DFT results

1. clean (100) surface of TiN, reaction NiCp2 → Ni(C5H5)* + C5H5* (NiCp2 = bis(cyclopentadienyl)nickel), A = 1.16 nm², P = 10 Pa: transition-state theory on optB88-vdW//r2SCAN+rVV10 (remark: r2SCAN+rVV10 missed its lab check on sticking probabilities; from a constrained structure, not a true saddle; with estimated vibrations) common logarithm of the rate coefficient for the reverse process (per second) at 250 °C -1.8, log10 of the fraction of impinging molecules that react at 250 °C 0.0